Formula & Case & Method & Nearest Mo neighbor distance of the As solute [Å] & Atoms-in-molecules (AIM) charge of the As solute atom [e] & Voronoi atomic volume of segregated As [Å³] \\
\hline
As at a Σ17(530)[001] STGB of bcc Mo & most favorable segregation site, 1 solute per 0.87 nm² & DFT-r2SCAN & 2.45 & -0.90 & 15.9 \\